Calculated properties

When an O atom (bonded to 4 Zn; 2.94 Å from the defect) at an O vacancy holding one H (charge -1; as H on metal; the missing O was bonded to 4 Zn; nearest metals Zn at 1.6 Å, Zn at 1.8 Å, Zn at 2.1 Å, Zn at 2.3 Å and Zn at 3.1 Å) in amorphous Ga-Zn-O with Ga:Zn = 1:5 is calculated with DFT-r2SCAN (remark: not checked against measurements; a learned potential made the glass; it may ionize in a larger cell; metals trap two of the electrons, and in HSE06 such forms are almost never as stable as charge +1; without the cell's charged background, about 0.2 eV higher per unit of positive charge; with the core hole its sign may differ), the initial-state O 1s core-level shift (CLS) from the mean O binding energy in the defect-free film is -0.34 eV and the initial-state ΔBE(O 1s) vs. the same atom without the defect is -0.37 eV.

When one Cs atom on free-standing monolayer 1T-HfS2 with one S vacancy in the upper face is calculated with rev-vdW-DF2 on r2SCAN+rVV10 geometries (remark: not checked against measurements; may not be converged), the crossing barrier from the upper face to the lower face, with the landed adatom as initial state is 5.74 eV and the energy barrier for penetration through the sheet from below, measured from the landing site is 5.69 eV.

When the etch step CH3F(g) → CH3 (on 1 Mo) + F (on 1 Mo) (CH3F breaking its C-F bond) on bare β-Mo2N(001) (1.44 nm² cell) is calculated with rev-vdW-DF2//r2SCAN+rVV10 (remark: not checked against measurements; its electronic state is in doubt; r2SCAN+rVV10's magnetism here may be an artefact; the surface is metastable, as it has a lower form), the adsorption energy E_ads prior to reaction, with negative values for exothermic adsorption is -0.44 eV and the reaction energy referenced to the separated reactants is -2.17 eV.

We ran r2SCAN+rVV10//rev-vdW-DF2 on Cu(acac)2 adsorbed on Al-terminated θ-CuAl2(001) precovered with 16.4 H per nm² (1.83 nm² cell, acac: acetylacetonate) (remark: the same calculation in rev-vdW-DF2 missed its lab check on clean surfaces; the surface itself rearranges; the layer rearranges into a higher form than its reference, and a lower one may exist; it may split as it lands; may include a further rebuilding of the surface; the clean surface was searched harder than the layer; it binds differently on the clean surface) and found that its coverage-induced change in adsorption energy from the clean surface (positive if weaker) is 0.43 eV.

We ran PBEsol + non-self-consistent spin-orbit coupling on rescaled r2SCAN geometries on a free-standing 1.18 nm thick (100) film of Mo3Al (No. 223) (transport at 300 K along the in-plane <100> axis of higher resistivity, slab of 9 atomic layers ending in Al/Mo planes on both sides) (remark: not checked against measurements) and found that its ballistic Landauer conductance per width is 8.45 G₀/nm, its specific ballistic conductance Gb/A is 0.560 ×10¹⁵ S/m², its Sharvin conductance per unit area relative to the bulk value is 1.01 and its electrical conductivity normalized to the bulk value for the same constant relaxation time is 0.667.

When a titanium–magnesium defect pair (Ti_Si–Mg_Si) in 4H-SiC (No. 186) (4H polytype, charge -1, C1 symmetry, local vibrational mode: the 3rd highest of 4, mostly of atoms other than the defect's Mg, in a phonon gap) is calculated with HSE06 at r2SCAN's lattice (remark: its lab check passed, but had no case like this), the harmonic wavenumber ν̃ is 675 cm⁻¹.

When N on O's site near the interface of amorphous HfO2 on amorphous InGaZn4O7 (2.9 Å into the amorphous InGaZn4O7 from interface 2, at a site bonded to 1 Ga + 3 Zn) is calculated with DFT-r2SCAN (remark: one site in one model; a metastable level in HSE06; the glass itself may hold the carrier; the same calculation in HSE06 missed its lab check), the Fermi level above the amorphous InGaZn4O7 VBM at which charge states 0 and -1 have equal formation energy is 1.01 eV.

We ran rev-vdW-DF2 on SiHI2 adsorbed on the Si-terminated NbSi2(10-12) surface pre-covered by 5.2 I nm⁻² (periodic surface cell of 1.53 square nanometres) (remark: this method missed its lab check on clean surfaces; the surface itself rearranges; an adsorbed state may be short-lived) and found that its coverage-induced change in adsorption energy from the clean surface (positive if weaker) is 0.67 eV.

We ran r2SCAN+rVV10 on the band of the wag of H bonded to B and Ge (mixed with the rock of BH2 bonded to two Ge; twist of BH2 bonded to two Ge; one mode per cell) at the reacting site after the step B2H6(g) → BH3* + BH3(g) (at two bonded surface atoms (bare Ge and bare Ge)) on otherwise hydrogen-covered silicon (110) face (slab model with a cell area of 1.3 nm²) (remark: the product may have lower forms) and found that its band position (harmonic approximation) is 466 cm⁻¹ and its harmonic band position after H → D exchange is 340 cm⁻¹.

When a Si atom (in Cl4Si2; bonded to Cl and Si, and to 2 O of the surface) of reacted Si2Cl6 (split into Cl4Si2 (on O) and 2 × Cl (on Hf)) on hydroxylated m-HfO2(-111) with 2.3 terminal OH, 2.3 bridging OH and 2.3 H2O per nm² (θ = 0.76 nm⁻²) is calculated with PBEsol ΔSCF on r2SCAN+rVV10 geometries (remark: its lab check passed, but had no case like this; other products may be lower), the Si 2p3/2 BE (vs. E_vac of the adsorbate-free surface, one-point calibration to experiment) is 107.02 eV.

When niobium incorporated at one Si lattice site 4.5 Å beneath the IrSi(011) surface (Si-terminated) (axis convention b < a < c) is calculated with RPBE on rescaled rev-vdW-DF2 geometries (remark: the same calculation in rev-vdW-DF2 missed its lab check on pure metals; a whole plane shifted sideways, so it may depend on the slab's size), the substitution energy E_sub (Nb on the Si site, elemental solid reference states) is 1.09 eV.

When an N atom (in C12H31MoN4; bonded to C and Mo; one of 2 alike) of reacted Mo(NtBu)2(NMe2)2 (turned into C12H31MoN4 (with H from the slab, on O)) on amorphous Al2O3 with 7.2 OH per nm² (coverage 0.45 per nm²) is calculated with PBEsol ΔSCF on r2SCAN+rVV10 geometries (remark: its lab check passed, but had no case like this; one small patch, and a learned potential made the glass; the surface is metastable, as it has a lower form; other products may be lower), the N 1s BE (vs. E_vac of the adsorbate-free surface, one-point calibration to experiment) is 402.88 eV.

We ran rev-vdW-DF2 on CH3 on Al/Rh-terminated RhAl(110) with 15.8 preadsorbed Al atoms/nm² (periodic surface cell of 1.01 square nanometres) (remark: this method missed its lab check on clean surfaces; the surface itself rearranges) and found that its binding energy to the surface (negative if bound) is -2.38 eV and its coverage-induced change in adsorption energy from the clean surface (positive if weaker) is -0.45 eV.

When dissociation of adsorbed HCOOH into adsorbed HCO and OH on Rh(111) with 1.9 cyclopentadienyl (Cp) per nm² already adsorbed (periodic surface cell of 1.57 square nanometres) is calculated with optB88-vdW//rev-vdW-DF2 (remark: the same calculation in rev-vdW-DF2 missed its lab check on clean surfaces' barriers; any barrier to entering the layer is left out), the Ea,app (from the gas-phase reactant) is -0.42 eV.

We ran LAK ΔSCF on r2SCAN geometries on an O atom (neighbours Ga at 1.90 Å (which has 4 O), In at 2.15 Å (5 O), In at 2.32 Å (6 O), In at 2.32 Å (6 O); 2.04 Å from the defect) at an O vacancy (charge +2; the missing O was bonded to 2 In and 1 Ga; nearest metals Ga at 1.8 Å, In at 2.0 Å, In at 2.5 Å, In at 3.4 Å and Zn at 3.5 Å) in amorphous In-Ga-Zn oxide (In:Ga:Zn = 3:1:1) (remark: not checked against measurements; a learned potential made the glass; includes a lasting rearrangement of the glass; without the cell's charged background, about 0.2 eV higher per unit of positive charge) and found that its O 1s BE shift vs. mean O BE of the defect-free film is 0.71 eV.

When an O atom (bonded to 2 Ga and 1 Zn; 2.84 Å from the defect) at an O vacancy (charge 0; the missing O was bonded to 1 In, 1 Ga and 1 Zn; nearest metals Ga at 1.7 Å, In at 1.8 Å, Zn at 1.9 Å, Ga at 3.7 Å and In at 4.0 Å) in non-crystalline In–Ga–Zn oxide with [In]:[Ga]:[Zn] = 1:2:1 is calculated with HSE06 on r2SCAN geometries (remark: such values missed their lab check; a learned potential made the glass), the ¹⁷O quadrupole coupling C_Q (eQV_zz/h) is -6.55 MHz.

When an O atom (neighbours Ga at 1.90 Å (which has 4 O), Ga at 1.93 Å (4 O), Ga at 2.12 Å (5 O), In at 2.20 Å (6 O)) in amorphous In-Ga oxide (In:Ga = 1:5) (defect-free, quenched sample 7, 1 eV broadening, energy scale calibrated to ZnO's measured peak) is calculated with r2SCAN with a full core hole (remark: such values missed their lab check; a learned potential made the glass), the O K-edge onset energy (σ = 0.25 Mb) is 532.99 eV, the absorption-weighted mean photon energy ⟨E⟩ at the O K edge from 528 to 548 eV is 538.73 eV, the 1st peak energy in O K-XANES (of 2 peaks) is 534.5 eV and the position of the 2nd of 2 oxygen K-edge absorption peaks is 537.4 eV.

We ran DFT-HSE06 on F_O in amorphous In-Ga-Zn-O (In:Ga:Zn = 5:1:6) (fourfold O site in the pristine host, with Ga at 1.90 Å, Zn at 1.97 and 2.12 Å, and In at 2.11 Å) (remark: a learned potential made the glass; not checked against measurements; one site in one model) and found that its Fermi level, counted upwards from the conduction band minimum, at which the ion takes two electrons and parts into a neutral O vacancy and a distant ion (charge +1) is 0.82 eV.

We ran DFT-HSE06 on a silicon–iron defect pair (Si_Ga–Fe_Ga) in monoclinic Ga2O3 (charge +1, spin 5/2, on the Ga site with 4 O at a mean 1.84 Å and the Ga site with 6 O at a mean 2.00 Å, about Cs symmetry, nucleus: Si with 4 O at 1.65 Å, part of the defect, 3.29 Å from the atom with the most spin) (remark: the isotropic part lacks core polarization) and found that its ²⁹Si HFC Axx (principal value of smallest magnitude) is -0.15 MHz, its ²⁹Si A-tensor principal component of second-largest magnitude is -0.44 MHz and its largest-magnitude principal value of the ²⁹Si hyperfine tensor is -1.48 MHz.

We ran r2SCAN ΔSCF on r2SCAN+rVV10 geometries on a surface Cu atom (bonded to 9 Cu, and to La of the adsorbate; level with the adsorbate-free surface's top heavy atom) beside intact adsorbed LaCp3 on bare Cu(111) (coverage 1.14 per nm²) (remark: its lab check passed, but had no case like this; at best metastable, as a reacted form is lower) and found that its Cu 2p3/2 binding energy (referenced to the Fermi level, calibrated to one measured line) is 932.72 eV, its XPS chemical shift of Cu 2p3/2 from the substrate component is -0.09 eV, its initial-state term of ΔEB(Cu 2p3/2) relative to the substrate line is -0.13 eV and its relaxation contribution to the Cu 2p3/2 chemical shift with respect to the substrate peak is 0.04 eV.

We ran r2SCAN on r2SCAN+rVV10 geometries on the reaction Si-F + H2S → Si-SH + HF of one molecule with one Si-F bond in amorphous fluorinated silicon oxide (SiOF) with 7 at.% fluorine (simulation cell Si36F8O68) (one typical 1.58 Å bond, first coordination shell of the target Si: 1 × F at 1.58 Å and 3 × O at 1.60, 1.62, 1.62 Å, leaving F 1-fold coordinated by Si) (remark: the same calculation in r2SCAN+rVV10 missed its lab check on reaction energies; the glass is a bond-switching model) and found that its overall reaction energy from the separated molecule and glass to the reacted glass and gaseous by-product (negative if exothermic) is 1.25 eV.

We ran r2SCAN ΔSCF on r2SCAN+rVV10 geometries on a C atom (bonded to 3 H and Si; one of 3 alike) of intact adsorbed SiMe3(OEt) on hydroxylated monoclinic ZrO2(-111), with 4.5 bridging OH per nm² (coverage 0.75 per nm²) (remark: not checked against measurements; a bond of the surface opens) and found that its core-level C 1s binding-energy shift (relative to C bonded to 3 H and Si in gaseous SiMe3(OEt)) is -0.23 eV, its initial-state part of the C 1s shift (relative to C bonded to 3 H and Si in gaseous SiMe3(OEt)) is 0.91 eV and its final-state (screening) part of the C 1s shift (relative to C bonded to 3 H and Si in gaseous SiMe3(OEt)) is -1.14 eV.

When a substitutional vanadium impurity at the silicon site in sinoite (Si2N2O) (charge -2, spin 3/2, about C1 symmetry, nucleus: Si with 1 O at 1.64 Å and 3 N at 1.65 to 1.76 Å, 3.28 Å from the atom with the most spin) is calculated with DD-PBE0 on HSE06 geometries, the ∫(ρ↑ − ρ↓) dV over the atom's Voronoi cell is 0.011 electrons.

When the reaction N(surface) + 3 HF(g) → 3 F(surface) + NH3(g) on originally bare NbN(100) in which 10.3 N per nm² were replaced by 3 F apiece (in-plane supercell area: 0.78 nm2) is calculated with r2SCAN+rVV10 (remark: not checked against measurements; a rebuilt layer, which a real surface needn't reach; the slab may be too thin), the coverage-averaged reaction energy, 0 → this coverage is -2.84 eV and the mean reaction energy between 7.7 nm⁻² and this coverage is -1.55 eV.